rev-vdW-DF2 predicts that CH3_ad on the CoAl(110) facet terminated by both Al and Co and already bearing PF3 at a surface density of 3.3 nm⁻² (0.91 nm² of surface per periodic cell) has a shortest interfacial C–Co bond, adsorbate C to surface Co of 2.17 Å, a shortest interfacial C–Al bond, adsorbate C to surface Al of 2.18 Å and a largest C-H bond length inside the adsorbate of 1.12 Å.
DFT (r2SCAN) gives the Al–Na complex (Al_Zn–Na_Zn) in zincite (zinc(II) oxide) (charge 0, C1 symmetry, local vibrational mode: the 5th highest of 7, in a phonon gap) (remark: its lab check passed, but had no case like this) a harmonic frequency of 325 cm⁻¹.
r2SCAN on HSE06 geometries predicts that the Ga–Zr complex (Ga_Si–Zr_Si) in α-quartz silicon dioxide (charge 0, spin 1/2, about C1 symmetry, nucleus: O with 1 Ga at 1.93 Å and 1 Zr at 2.05 Å, with the most spin) (remark: HSE06, which gave the structure, may spread the hole too far) has a C_Q(¹⁷O) of -12.1 MHz and a Voronoi atomic spin population ρ of 0.721 electrons.
r2SCAN with HSE06 band edges + a polaron self-interaction correction gives a Hf-on-Zn substitution in cubic ordered Mg0.125Zn0.875Se (F-43m) (at the 4b lattice site of an ordered alloy, with 4 selenium neighbours averaging 2.47 Å from the site, grown to favour this defect most, with hafnium at a chemical potential of -1.25 eV and zinc at 0 eV, taking the pure elements as zero) (remark: a lower state may be missing; not checked against measurements) an E_f(q = +1, E_F = E_VBM) of 0.39 eV.